HfNi₃Si₄ (Pm, No. 6) by PBEsol -> a-axis lattice constant 4.971 Å, b 3.467 Å, c-axis lattice parameter 6.511 Å, ρ_calc 7.148 g/cc, mean NN distance 2.340 Å, conventional unit cell angle β 104.8 deg
TaMnNiRh (I4̄m2, No. 119), +1.5% uniaxial deformation along [001] by PBEsol -> a-axis lattice constant 3.713 Å, c-axis lattice parameter 7.664 Å, ρ_calc 12.49 g/cc, mean NN distance 2.626 Å, min. Rh–1NN distance 2.626 Å, distance from Rh to its farthest first-shell neighbor 2.668 Å
U3Si (I4/mmm), started as Fmmm by PBEsol -> a-axis lattice constant 5.924 Å, c-axis lattice parameter 8.379 Å, ρ_calc 16.76 g/cc, mean NN distance 2.837 Å, closest interatomic contact involving uranium 2.762 Å [measured: U3Si (body-centered tetragonal, I4/mcm): density 15.58 g/cm³ (X-ray diffraction)]
TaNb6WC4 (P3m1), at 8 GPa by r²SCAN -> a-axis lattice constant 3.090 Å, c-axis lattice parameter 19.51 Å, ρ_calc 9.990 g/cc, mean NN distance 2.165 Å, min. Ta–1NN distance 2.167 Å, distance from Ta to its farthest first-shell neighbor 2.167 Å